First-principles data

r²SCAN run on tetragonal Zn₂SnO₄ [P4₁22], substitutional erbium impurity at the tin site finished: N_unpaired (excluding 4f, q = +1) = 0.0, N_unpaired (excluding 4f, q = 0) = 1, N_unpaired (excluding 4f, q = -1) = 0.0